DFT results

crystal	space group	case	functional	work function [eV]
ordered AuIn$_{0.5}$Ga$_{0.5}$	No. 11	(100) facet	DFT (r2SCAN)	4.29
Th$_2$Al$_3$Si$_4$	No. 64	(130) facet	DFT (r2SCAN)	3.86
YIrSi	No. 198	(210) facet	DFT (r2SCAN)	3.98
tungsten tetraboride	No. 194	(10$\bar{1}$1) facet	DFT (r2SCAN)	5.11